Simulation summary

[PBE] Li4MnCo3O8 (R-3m), -1% biaxial strain in the (0001) plane (remark: doubtful): density of states within about 0.4 eV of the Fermi energy = 0.267 states/eV per atom
[PBEsol] Zr5CrN6 (Pmmm): density of states within about 0.4 eV of the Fermi energy = 0.334 states/eV per atom, spin polarization near the Fermi level = 5.01 %, highest spin moment of any atom = 2.267 Bohr magnetons
[PBEsol] Li2 Pd7 Pt7 (Cm): density of states within about 0.4 eV of the Fermi energy = 1.087 states/eV per atom
[PBEsol] Pd3Cd7 (Im-3m), on the lattice of Pd3Ga7: density of states within about 0.4 eV of the Fermi energy = 0.329 states/eV per atom
[PBE] Mg1 Ru1 Sn4 (I4/mcm), under biaxial strain of +1.2% in the (001) plane (remark: doubtful): density of states within about 0.4 eV of the Fermi energy = 0.276 states/eV per atom
[LDA] Mo2 Nb1 Se8 W1 (Pmm2), (010) biaxial strain, ε∥ = +1.5%, ε⊥ = 0: density of states within about 0.4 eV of the Fermi energy = 0.337 states/eV per atom
[r2SCAN] Hf1 N3 Ta1 Ti1 (P-3m1), under biaxial strain of -1.5% in the (0001) plane: density of states within about 0.4 eV of the Fermi energy = 0.352 states/eV per atom
[PBEsol] W3Mo5N8 (P-3m1), -3% uniaxial strain along [1-100]: density of states within about 0.4 eV of the Fermi energy = 0.372 states/eV per atom, E_strain = 16.85 meV atom⁻¹, longitudinal stress in uniaxial tension (+) or compression (−) = -17.85 GPa
[PBE] C2 Hf1 Ta1 (P-6m2): density of states within about 0.4 eV of the Fermi energy = 0.376 states/eV per atom
[PBEsol] TiCo6Ge6 (P6/mmm), -2.4% biaxial strain in the (11-20) plane: density of states within about 0.4 eV of the Fermi energy = 0.737 states/eV per atom, mean biaxial stress (tension positive) = -11.42 GPa
[RPBE] Ca1 Cu2 O8 Sb2 Sr2 (I4/mmm) (remark: doubtful): density of states within about 0.4 eV of the Fermi energy = 0.160 states/eV per atom
[PBEsol] O8 Ta1 V3 (Cmmm), (100) biaxial strain, ε∥ = +1.6%, ε⊥ = 0 (remark: doubtful: the average over energy may be far from the value at the Fermi level itself, and can even change the other way): density of states within about 0.4 eV of the Fermi energy = 0.459 states/eV per atom, spin polarization near the Fermi level = 94.53 %
[PBEsol] Hf1 Se8 Zr3 (R-3m) (remark: doubtful): density of states within about 0.4 eV of the Fermi energy = 0.355 states/eV per atom
[TPSS] Mo3 P1 (I-42m): density of states within about 0.4 eV of the Fermi energy = 0.694 states/eV per atom
[PBE] B4 Co1 Fe1 Ni2 (Pmm2), 40% unlike-species pairs, Pmm2 ordering: density of states within about 0.4 eV of the Fermi energy = 0.449 states/eV per atom, spin polarization near the Fermi level = -3.41 %, highest spin moment of any atom = 1.150 Bohr magnetons, ΔE relative to the Pmm2 ordered structure (60% unlike pairs) = -1.632 meV atom⁻¹
[PBEsol] Al2 Cu1 Ru1 (Cmmm), under biaxial strain of -1% in the (100) plane: density of states within about 0.4 eV of the Fermi energy = 0.306 states/eV per atom, E_strain = 1.788 meV atom⁻¹, mean biaxial stress (tension positive) = -2.139 GPa
[PBE] Pb3C2Ge (P3m1): density of states within about 0.4 eV of the Fermi energy = 0.236 states/eV per atom
[LAK] Ti8Si5Ge3 (Pm), +1% uniaxial strain along [010]: density of states within about 0.4 eV of the Fermi energy = 0.636 states/eV per atom
[SCAN] Nb3 O8 W1 (P2/m), under biaxial strain of +1% in the (001) plane: density of states within about 0.4 eV of the Fermi energy = 0.423 states/eV per atom
[LDA] N6 Nb5 (P63/mcm), under biaxial strain of +2% in the (11-20) plane (remark: doubtful): density of states within about 0.4 eV of the Fermi energy = 0.300 states/eV per atom
[r2SCAN] B19 MgCd: density of states within about 0.4 eV of the Fermi energy = 0.268 states/eV per atom
[r2SCAN] Si1 V1 (F-43m): density of states within about 0.4 eV of the Fermi energy = 1.176 states/eV per atom, spin polarization near the Fermi level = 69.38 %, highest spin moment of any atom = 1.004 Bohr magnetons, total-energy difference E − E_Cmmm = 1340 meV atom⁻¹
[rev-vdW-DF2] Mo2 Re1 S8 Ti1 (P-6m2), +4.5% [11-20]/[1-100] shear strain (remark: doubtful): density of states within about 0.4 eV of the Fermi energy = 0.295 states/eV per atom
[PBEsol] PdCo2GeSi2 (P4mm), at 4 GPa (remark: doubtful): density of states within about 0.4 eV of the Fermi energy = 0.627 states/eV per atom, spin polarization near the Fermi level = -19.75 %